NaAg2BiBr3Cl3 [P1]; r2SCAN meta-GGA; mean distance from Cl to its 4 nearest neighbours: 2.822 Å